Compound; Case; Functional; Remark; Result
HF2⁻-induced In–O cleavage of the anionic indium silicate cluster model [In(OH)3-OSi(OH)3]⁻ in water; 3 additional explicit waters, etchant concentration 1 mol/L, via initial coordination of the entering group to the metal; ωB97M-V/C-PCM//B3LYP-D4; "this method missed its lab check; continuum solvation is poor at so high a charge; includes the metal's uptake of water; the metal may hold too few waters; forms with a further bridge, which can be much lower, were left out"; "free energy of the pre-reaction complex with respect to the isolated reactants at 25 °C -20.4 kJ mol⁻¹; G_rel of the 1st TS (forming In–F bond, 25 °C, zero at separated reactants) 3.6 kJ mol⁻¹; relative Gibbs energy of intermediate 1 (bond intact, new group other than H2O on the metal center, 25 °C, separated reactants = 0) -33.7 kJ mol⁻¹; Gibbs free energy at 25 °C of the 3rd activated complex (In-O bond scission plus 2 hydrogen transfers) minus that of the isolated reactants -12.9 kJ mol⁻¹"
aqueous oxidation of the Si-H bond of Si(SiH3)2(OH)-H (a cluster model of silicon) by H2O2 with HF; 3 extra waters included explicitly, relative to the preassociated etchant at 1 M, multistep oxidation path; r²SCAN-D4/SMD//B3LYP-D4; this method missed its lab check; "free energy of the pre-reaction complex with respect to the isolated reactants at 25 °C 10.9 kJ mol⁻¹; free energy ΔG of the reaction intermediate referenced to infinitely separated reactants (adduct, 25 °C) 63.0 kJ mol⁻¹; relative Gibbs free energy of transition state 2 vs. separated reactants, H–O bond forming, Si–H and O–O bonds breaking and 3 H transfers, at 25 °C 63.2 kJ mol⁻¹; ΔGPC relative to isolated reactants (T = 25 °C) -425.8 kJ mol⁻¹"
SiGe etching by aqueous HF2⁻ plus NH4⁺ (cluster Si(OH)3-GeH3, Si-Ge bond broken); explicit solvation by 3 extra waters, 1 molar etchant in preassociated form, associative channel; PBE0-D3(BJ)/SMD//B3LYP-D4; this method missed its lab check; "free energy of the pre-reaction complex with respect to the isolated reactants at 25 °C 5.2 kJ mol⁻¹; G_rel of the 1st TS (forming Si–F bond, 25 °C, zero at separated reactants) 44.8 kJ mol⁻¹; Gibbs free energy of the first intermediate (adduct) relative to the separated reactants at 25 °C 32.8 kJ mol⁻¹; free energy of the second transition state (Si–Ge bond breaking) relative to the isolated reactants at 25 °C 42.0 kJ mol⁻¹; free energy of intermediate 2, with the bond cleaved and a new group on the centre, relative to the isolated reactants at 25 °C 18.4 kJ mol⁻¹; Gibbs free energy of TS3 (2 H transfers) relative to the separated reactants at 25 °C 25.8 kJ mol⁻¹"
H3O⁺-assisted cleavage of the Ge–O bond by HF in water for the Ge(OGeH3)(OH)2-OGeH3 cluster model of GeO2; explicit solvation by 3 extra waters, 1 molar etchant in preassociated form, associative channel; ωB97M-V/SMD//B3LYP-D4; this method missed its lab check; "free energy of the pre-reaction complex with respect to the isolated reactants at 25 °C 18.0 kJ mol⁻¹; free energy of TS1 (Ge–F formation with H transfer) relative to the isolated reactants at 25 °C 27.0 kJ mol⁻¹; Gibbs free energy of the first intermediate (adduct) relative to the separated reactants at 25 °C 0.8 kJ mol⁻¹; ΔG of the second intermediate vs. separated reactants (adduct, 25 °C) -1.3 kJ mol⁻¹; free energy of the second transition state (Ge–O bond breaking) relative to the isolated reactants at 25 °C 12.6 kJ mol⁻¹; ΔGPC relative to isolated reactants (T = 25 °C) 7.5 kJ mol⁻¹"
the aqueous oxidation of the Si-Si bond of SiF3-SiH2CH3 (a cluster model of carbon-doped silicon) by HO2⁻; 3 further explicit waters, etchant at 1 mol/L, multistep oxidation; DLPNO-CCSD(T)/CBS//B3LYP-D4 plus ωB97M-V/SMD solvation; this method missed its lab check; "free energy of the pre-reaction complex with respect to the isolated reactants at 25 °C 19.5 kJ mol⁻¹; free energy ΔG of the reaction intermediate referenced to infinitely separated reactants (adduct, 25 °C) -41.9 kJ mol⁻¹; Gibbs free energy of TS2 (Si–O bond formation, Si–Si and O–O bond cleavage) relative to the separated reactants at 25 °C -19.6 kJ mol⁻¹; ΔGPC relative to isolated reactants (T = 25 °C) -620.4 kJ mol⁻¹"
Sn–O bond cleavage in Sn(OH)3-OSn(OH)3 (a cluster model of SnO2) by H3PO4 in aqueous solution; 2 additional explicit waters, etchant concentration 1 mol/L, via initial coordination of the entering group to the metal; ωB97M-V/C-PCM//B3LYP-D4; "this method missed its lab check; includes the metal's uptake of water; the metal may hold too few waters; forms with a further bridge, which can be much lower, were left out"; "free energy of the pre-reaction complex with respect to the isolated reactants at 25 °C -56.3 kJ mol⁻¹; free energy of TS1 (Sn–O formation with H transfer) relative to the isolated reactants at 25 °C -47.1 kJ mol⁻¹; relative Gibbs energy of intermediate 1 (bond intact, new group other than H2O on the metal center, 25 °C, separated reactants = 0) -99.9 kJ mol⁻¹; ΔG(IM2) relative to isolated reactants (bond unbroken, new metal-bound group other than H₂O, T = 25 °C) -122.3 kJ mol⁻¹; ΔGPC relative to isolated reactants (T = 25 °C) -77.6 kJ mol⁻¹"
aqueous H2O2/F⁻ oxidation of the Si-Ge bond in a SiH(GeH3)2-GeH3 cluster representing SiGe; 3 extra waters included explicitly, relative to the preassociated etchant at 1 M, multistep oxidation path; ωB97M-V/SMD//B3LYP-D4; this method missed its lab check; "free energy of the pre-reaction complex with respect to the isolated reactants at 25 °C 22.0 kJ mol⁻¹; Gibbs energy change at 25 °C on going from the separated reactants to transition state 1 (Si-O formation accompanied by 2 H transfers) 82.6 kJ mol⁻¹; free energy ΔG of the reaction intermediate referenced to infinitely separated reactants (adduct, 25 °C) 74.5 kJ mol⁻¹; ΔG(isolated reactants → TS2) at 25 °C (Ge-O formation, Si-Ge and O-O cleavage and H transfer in TS2) 110.2 kJ mol⁻¹; ΔGPC relative to isolated reactants (T = 25 °C) -391.9 kJ mol⁻¹"
the aqueous cleavage of the Si-O bond of Si(C2H5)(CH3)2-OSiH3 (a cluster model of a silylated oxide or low-k film) by water (helped by H3PO4); 3 further explicit waters, etchant at 1 mol/L, direct path with no adduct; r²SCAN-D4/SMD//B3LYP-D4; this method missed its lab check; "free energy of the pre-reaction complex with respect to the isolated reactants at 25 °C 11.5 kJ mol⁻¹; activation free energy with respect to the isolated reactants at 25 °C (Si–O scission with new Si–O bond formation and 2 H transfers) 101.7 kJ mol⁻¹; ΔGPC relative to isolated reactants (T = 25 °C) 22.7 kJ mol⁻¹"
cleavage of the Ge–Ge bond in the Ge cluster model GeH2(GeH3)-GeH3 by aqueous OH⁻; no explicit water beyond the model, etchant concentration 1 mol·L⁻¹, associative mechanism; r²SCAN-D4/SMD//B3LYP-D4; "this method missed its lab check; with so few waters the separated reactants lie too high, so the etchant seems too reactive"; "free energy of the pre-reaction complex with respect to the isolated reactants at 25 °C 16.9 kJ mol⁻¹; G_rel of the 1st TS (forming Ge–O bond, 25 °C, zero at separated reactants) 35.5 kJ mol⁻¹; Gibbs free energy of the first intermediate (adduct) relative to the separated reactants at 25 °C 27.7 kJ mol⁻¹; ΔG‡ of TS2 (Ge–Ge scission, 25 °C) measured from the separated reactants 57.2 kJ mol⁻¹; free energy of intermediate 2, with the bond cleaved and a new group on the centre, relative to the isolated reactants at 25 °C 21.0 kJ mol⁻¹; free energy of the third activated complex (H transfer) relative to the sum of the individual reactant free energies at 25 °C 51.2 kJ mol⁻¹"
the aqueous cleavage of the Si-C bond of SiF3-C6H5 (a cluster model of a low-k film, as made or after a plasma) by HF; 3 further explicit waters, etchant at 1 mol/L, associative path; PBE0-D3(BJ)/SMD//B3LYP-D4; this method missed its lab check; "free energy of the pre-reaction complex with respect to the isolated reactants at 25 °C 24.2 kJ mol⁻¹; free energy of TS1 (Si–F formation with H transfer) relative to the isolated reactants at 25 °C 35.5 kJ mol⁻¹; free energy ΔG of the reaction intermediate referenced to infinitely separated reactants (adduct, 25 °C) 12.8 kJ mol⁻¹; Gibbs free energy of TS2 (Si–C bond cleavage with 2 H transfers) relative to the separated reactants at 25 °C 109.5 kJ mol⁻¹; ΔGPC relative to isolated reactants (T = 25 °C) -79.3 kJ mol⁻¹"
the aqueous oxidation of the Si-Ge bond of Si(OH)3-Ge(GeH3)3 (a cluster model of SiGe) by H2O2; 3 further explicit waters, etchant at 1 mol/L, multistep oxidation; r²SCAN-D4/SMD//B3LYP-D4; this method missed its lab check; "free energy of the pre-reaction complex with respect to the isolated reactants at 25 °C 6.6 kJ mol⁻¹; free energy ΔG of the reaction intermediate referenced to infinitely separated reactants (adduct, 25 °C) 56.2 kJ mol⁻¹; ΔG(isolated reactants → TS2) at 25 °C (Ge-O formation, Si-Ge and O-O cleavage and H transfer in TS2) 48.5 kJ mol⁻¹; ΔGPC relative to isolated reactants (T = 25 °C) -443.0 kJ mol⁻¹"
SiF2-NH Si-N bond of the silicon nitride model ring SiF2NH(SiH2NH)3 broken by HF with H3O⁺ in water; explicit solvation by 3 extra waters, 1 molar etchant in preassociated form, associative channel; r²SCAN-D4/SMD//B3LYP-D4; this method missed its lab check; "free energy of the pre-reaction complex with respect to the isolated reactants at 25 °C 22.9 kJ mol⁻¹; Gibbs energy change at 25 °C on going from the separated reactants to transition state 1 (Si-F formation accompanied by 2 H transfers) 32.2 kJ mol⁻¹; Gibbs free energy of the first intermediate (adduct) relative to the separated reactants at 25 °C -3.8 kJ mol⁻¹; ΔG of the second intermediate vs. separated reactants (adduct, 25 °C) -18.5 kJ mol⁻¹; ΔGPC relative to isolated reactants (T = 25 °C) -74.9 kJ mol⁻¹"
aqueous cleavage of the Si-O bond of Si-OH at a bridgehead of the cage Si(OSiH2O)3SiH (a cluster model of SiO2) by H3PO4; associative pathway, 3 additional explicit waters, etchant concentration 1 mol/L; r²SCAN-D4/SMD//B3LYP-D4; this method missed its lab check; "free energy of the pre-reaction complex with respect to the isolated reactants at 25 °C 16.9 kJ mol⁻¹; G_rel of the 1st TS (forming Si–O bond, 25 °C, zero at separated reactants) 58.2 kJ mol⁻¹; Gibbs free energy of the first intermediate (adduct) relative to the separated reactants at 25 °C 46.9 kJ mol⁻¹; ΔG of the second intermediate vs. separated reactants (adduct, 25 °C) 58.2 kJ mol⁻¹; relative Gibbs energy of TS3 (Si-O scission, 25 °C, separated reactants = 0) 62.6 kJ mol⁻¹; ΔGPC relative to isolated reactants (T = 25 °C) 11.4 kJ mol⁻¹"
the aqueous oxidation of the Ge-Si bond of GeH2-Si on an edge of a ten-atom cage cut from silicon and capped with H, as on a (100) face, with Si elsewhere (a cluster model of SiGe) by H2O2; 3 further explicit waters, etchant at 1 mol/L, multistep oxidation; r²SCAN-D4/SMD//B3LYP-D4; this method missed its lab check; "free energy of the pre-reaction complex with respect to the isolated reactants at 25 °C 26.6 kJ mol⁻¹; Gibbs energy change on forming the intermediate (bond not yet broken) from the isolated reactants at 25 °C 83.6 kJ mol⁻¹; Gibbs energy of the second transition state relative to the separated reactants (Ge-O forms, Ge-Si breaks, O-O breaks and H transfer, 25 °C) 91.3 kJ/mol; ΔGPC relative to isolated reactants (T = 25 °C) -366.5 kJ mol⁻¹"
the aqueous oxidation of the Si-Si bond of SiF3-Si(GeH3)3 (a cluster model of SiGe) by HO2⁻; 3 further explicit waters, etchant at 1 mol/L, multistep oxidation; ωB97M-V/C-PCM//B3LYP-D4; this method missed its lab check; "free energy of the pre-reaction complex with respect to the isolated reactants at 25 °C 20.5 kJ mol⁻¹; free energy ΔG of the reaction intermediate referenced to infinitely separated reactants (adduct, 25 °C) -64.5 kJ mol⁻¹; second transition-state free energy at 25 °C for silicon–oxygen bond formation with hydrogen transfer and cleavage of the Si–Si and O–O bonds, referenced to infinitely separated reactants -26.9 kJ mol⁻¹; ΔGPC relative to isolated reactants (T = 25 °C) -583.6 kJ mol⁻¹"
aqueous cleavage of the Si-O bond of Si(OH)-O at a corner of the cube Si8O12, whose other corners bear H (a cluster model of SiO2) by HF2⁻; associative pathway, 3 additional explicit waters, etchant concentration 1 mol/L; PBE0-D3(BJ)/SMD//B3LYP-D4; this method missed its lab check; "free energy of the pre-reaction complex with respect to the isolated reactants at 25 °C 15.5 kJ mol⁻¹; G_rel of the 1st TS (forming Si–F bond, 25 °C, zero at separated reactants) 57.1 kJ mol⁻¹; free energy ΔG of the reaction intermediate referenced to infinitely separated reactants (adduct, 25 °C) 41.4 kJ mol⁻¹; ΔG(separated reactants → TS2) for Si–O bond cleavage with transfer of hydrogen at 25 °C 59.7 kJ mol⁻¹; ΔGPC relative to isolated reactants (T = 25 °C) 9.4 kJ mol⁻¹"